DFT results

Ge5S2Se2Te (Cm) | rev-vdW-DF2 | calculated energy gap: 0.32 eV
Co4FeIr (110) (Pmmm, no. 47), 4.1 Å thick film | hybrid DFT (HSE06) (remark: not the ground state; doubtful: it includes the strain energy of another functional's geometry) | surface energy σ: 2.10 J/m^2
Bi2InS4I (C2/m), (010) surface, 9.8 Å film | DFT (PBEsol) | ionization energy: 5.68 eV
MgAg2I4 (I-42m) | hybrid DFT (HSE06) | cell volume per atom: 39.3 Å³ per atom
AsBa4P (P4/mmm, no. 123) | MS-PBEl (remark: doubtful: it includes the strain energy of another functional's geometry) | formation energy per atom: -0.92 eV/atom
uranyl fluoride (UO2F2) (R-3m, no. 166), free-standing 2D crystal, thickness of 2 layers | TASK | electron affinity: 6.27 eV
HKSe3 (P-1, no. 2) | hybrid DFT (HSE06) | calculated minimum direct band gap: 1.733 eV
HfSnPtS6, Sb substituting for Pt in a sheet, 1 in 4 | PET-OMat-S (machine-learned potential) | energy of substitution: 0.73 eV